Calculated properties

We ran RPBE ΔSCF on r²SCAN+rVV10 geometries on a surface Ti atom (bonded to 5 N, and to O of the adsorbate; 0.1 Å below the adsorbate-free surface's top heavy atom; one of 2 alike) beside intact adsorbed CF3COOH on bare TiN (100) substrate (areal coverage of 0.86 per square nanometer) (remark: its lab check passed, but had no case like this; at best metastable, as a reacted form is lower) and found that its E_B(Ti 2p3/2) − E_B(substrate Ti 2p3/2) is 0.04 eV.

When a surface Ti atom (bonded to 8 Si, and to Cl of the adsorbate; 0.1 Å above the adsorbate-free surface's top heavy atom) beside reacted SiMe3Cl (split into C3H9Si (on Si and Ti) and Cl (on Ti)) on bare (001) surface of C54-TiSi2 (areal coverage of 0.64 per square nanometer) is calculated with RPBE ΔSCF on r²SCAN+rVV10 geometries (remark: its lab check passed, but had no case like this; the thin slab distorts; the surface is metastable, as it has a lower form; other products may be lower), the E_B(Ti 2p3/2) − E_B(substrate Ti 2p3/2) is 0.87 eV.